Within r2SCAN+rVV10, Pca21 ZrO2(100) on I-43d Sc4C3(100) is found to have an interface dipole of 1.55 eV. Within r2SCAN shifted to the HSE06 gap, CaPd2F8 (C2/m) is found to have a Abbe number of 6.7. Within r2SCAN + SOC, V3FePt12 (P4/mmm) is found to have an orbital moments (spins along c, Fe) of 0.075 μB and an orbital moments (spins along a, Fe) of 0.057 μB. BaCoZnGa2 (P4/mmm) was studied in r2SCAN, where its spin wave stiffness equals 629 meV Å² and its exchange stiffness equals 2.2 pJ/m. Within r2SCAN with HSE06 band edges, a potassium-on-barium substitution in Ba4Sn3O10 (I4/mmm) (site 4e at 0 0 0.3, in the growth that favours it most) is found to have a formation energy with Fermi level in mid gap of 0.61 eV. KTl2V3F12 (R-3m) was studied in r2SCAN + SOC, where its magnetic anisotropy constant equals 0.10 MJ/m³, its magnetic anisotropy energy equals 0.062 meV per magnetic atom, its magnetic anisotropy field equals 1.1 T, its magnetic hardness parameter equals 1.47 and its bound on the energy product equals 12 kJ/m³. Zr3Pd2PtIn3 (P-62m) was studied in r2SCAN, where its field gradient Vzz (Pt) equals 17.6 ×10²¹ V/m² and its field gradient's asymmetry (Pt) equals 0.00. Within r2SCAN, the 197Au Mössbauer spectrum of La3Pd4Au2 (C2/m) is found to have a quadrupole splitting (Au) of 2.48 mm/s, a field gradient Vzz (Au) of 21.7 ×10²¹ V/m² and a field gradient's asymmetry (Au) of 0.69. Within HSE06 + SOC, holes in HfP2 (Pnma) is found to have a Seebeck coefficient at 900 K (doping 1e+18 per cm³) of 1 μV/K. Within r2SCAN with hybrid band edges, a GaN channel with an a-Ti0.9Sr0.1O1.9 dielectric (remark: a learned potential made the glass; this method missed its lab check) is found to have a hole barrier of 0.973 eV. La3Si3Cl2 (C2/m) was studied in HSE06 + SOC, where its undoped Seebeck coefficient (300 K) equals -2 μV/K, its undoped Seebeck coefficient (600 K) equals -10 μV/K and its undoped Seebeck coefficient (900 K) equals -19 μV/K. LaTaN3 (C2/m) was studied in r2SCAN, where its resistivity times mean free path along worst axis equals 213 ×10⁻¹⁶ Ω m². A molybdenum-on-arsenic substitution in tilasite (CaMg(AsO4)F) was studied in DD-RSH-CAM, where its transition level above valence band (0/-1) equals 6.77 eV and its transition level below conduction band (0/-1) equals 2.07 eV. Co3PdN (Pm-3m) was studied in r2SCAN, where its bulk over shear modulus equals 2.79. C on N's site next to a vacancy of N in h-BN (P63/mmc) was studied in HSE06 (remark: C_N–v_N(-1) is lower with its parts further apart), where its transition level above valence band (-1/-2) equals 5.33 eV and its transition level below conduction band (-1/-2) equals 0.22 eV. Eu3In2P4 (Pnnm) was studied in r2SCAN+U, where its Curie Weiss temperature equals 25 K. Within r2SCAN + SOC, Rb3MnCl5 (I4/mcm) is found to have a magnetic anisotropy energy of -0.0017 meV per magnetic atom. Within r2SCAN, Zr3PdPtAuZn3 (P-6) is found to have a quadrupole coupling size (Au) of 262 MHz and a highest NQR line (Au) of 131 MHz. Within r2SCAN with HSE06 band edges, a lanthanum-on-barium substitution in Ba3SrSb2O9 (P-1) (site 2i at 0.01 1.0 0.25, in the growth that favours it most) is found to have a formation energy with Fermi level at valence band top (charge +1) of -2.15 eV and a formation energy with Fermi level at valence band top (charge -1) of 5.76 eV. Within r2SCAN, the ZrCo/3C-SiC(110) interface is found to have an interface energy of 1.20 J/m². AgIrO4 (P-1) was studied in r2SCAN, where its field gradient's asymmetry (Ag) equals 0.62, its field gradient Vzz (Ir) equals -7.08 ×10²¹ V/m², its field gradient's asymmetry (Ir) equals 0.99, its quadrupole coupling size (Ir) equals 140 MHz and its highest NQR line (Ir) equals 80.4 MHz. Within r2SCAN with HSE06 band edges, a nitrogen-on-oxygen substitution in SrY2Si3O10 (P-1) (site 2i at 0.24 0.89 0.49, in the growth that favours it most) is found to have a formation energy with Fermi level at valence band top (charge +2) of -0.33 eV. In the lab, Si (Fd-3m) shows a defect level above the valence band of 0.33 eV (single crystal, for Pt, donor, 0/+, substitutional, DLTS), a defect level below the conduction band of 0.85 eV (for Pt, donor), a defect level above the valence band of 0.42 eV (for Pt, acceptor, lower of two levels) and a defect level below the conduction band of 0.21 eV (for Pt, acceptor). Within HSE06, a substitutional platinum impurity in Si is found to have a transition level above valence band (+1/0) of 0.42 eV, a transition level below conduction band (+1/0) of 0.73 eV, a transition level above valence band (0/-1) of 0.96 eV and a transition level below conduction band (0/-1) of 0.18 eV. Within r2SCAN+U+rVV10, K2NiBr2Cl2 (Fmmm) is found to have an electrons per atom (filled shells, Cl 3p) of 5.7 and a band centre from the valence band top (filled shells, Cl 3p) of -2.20 eV.